{"compound": "Zr4Ta2Ga3C3", "space_group": "C2/c", "method": "r²SCAN", "electric field gradient V_zz at Ta [×10²¹ V/m²]": 6.51, "Ta quadrupolar asymmetry parameter η_Q": 0.23, "absolute value of the nuclear quadrupole coupling constant of tantalum [MHz]": 499, "highest NQR transition frequency for Ta [MHz]": 106}
{"compound": "Sr2PdGaN", "space_group": "P21/m", "method": "r²SCAN", "electric field gradient V_zz at Ga [×10²¹ V/m²]": -14.5, "Ga quadrupolar asymmetry parameter η_Q": 0.95, "absolute value of the nuclear quadrupole coupling constant of gallium [MHz]": 59.9, "highest NQR transition frequency for Ga [MHz]": 34.1, "electric field gradient V_zz at N [×10²¹ V/m²]": 2.14, "N quadrupolar asymmetry parameter η_Q": 0.42}
{"compound": "Ti2Pt2Cu2InAl", "space_group": "P-4m2", "method": "r²SCAN", "electric field gradient V_zz at Cu [×10²¹ V/m²]": -0.97, "Cu quadrupolar asymmetry parameter η_Q": 0.37, "absolute value of the nuclear quadrupole coupling constant of copper [MHz]": 5.14, "highest NQR transition frequency for Cu [MHz]": 2.63, "electric field gradient V_zz at In [×10²¹ V/m²]": 2.14, "In quadrupolar asymmetry parameter η_Q": 0.00}
{"compound": "Ba3Pd4Zn2", "space_group": "C2/m", "method": "r²SCAN", "electric field gradient V_zz at Zn [×10²¹ V/m²]": 5.90, "Zn quadrupolar asymmetry parameter η_Q": 0.34, "absolute value of the nuclear quadrupole coupling constant of zinc [MHz]": 17.4, "highest NQR transition frequency for Zn [MHz]": 5.11}